Simulation summary

r2SCAN run on K4ZnFe2GeS8 (P2) finished: largest atomic moment = 3.33 μB, magnetisation = 0.00 T, lead of parallel spins over the best other order = -537 meV per magnetic atom